Computed values

- RbPdH<sub>2</sub>F<sub>8</sub> (P-1): DFT (r2SCAN) magnetization M 0.08 μB per atom
- 6H-perovskite Ru2CeBa3O9: DFT (r2SCAN) magnetization M 0.00 μB per atom
- PuTa<sub>4</sub>S<sub>8</sub> (C2/m): DFT (r2SCAN) magnetization M 0.00 μB per atom
- ScHfTi (Cmcm): DFT (r2SCAN) magnetization M 0.00 μB per atom
- CoNi<sub>2</sub>Pd<sub>3</sub> (Pmmn): DFT (r2SCAN) magnetization M 0.78 μB per atom
- Fe<sub>2</sub>Co<sub>5</sub>Ge (Pbam): DFT (r2SCAN) magnetization M 1.72 μB per atom
- U<sub>2</sub>Co<sub>2</sub>In (P4/mbm): DFT (r2SCAN) magnetization M 0.63 μB per atom
- Ca<sub>4</sub>FeSn<sub>8</sub> (Pmm2): DFT (r2SCAN) magnetization M 0.00 μB per atom
- MnIrZnGa (F-43m): DFT (r2SCAN) magnetization M 0.94 μB per atom
- green phase Lu211: DFT (r2SCAN) magnetization M 0.00 μB per atom
- Am<sub>6</sub>MoO<sub>12</sub> (R-3): DFT (r2SCAN) magnetization M 1.89 μB per atom
- Sc<sub>2</sub>CoAgSn<sub>2</sub> (P3m1): DFT (r2SCAN) magnetization M 0.00 μB per atom